{"formula": "orthorhombic AsP₂Pd₃Sr₂", "sg": "Immm, #71", "case": "neutral strontium vacancy (V_Sr) (next to 4 As, 2 P and 8 Pd), relative to the pure elements, supercell of 32 atoms", "xc": "PET-MAD-S 1.6 (machine-learned potential)", "formation energy [eV]": 3.81}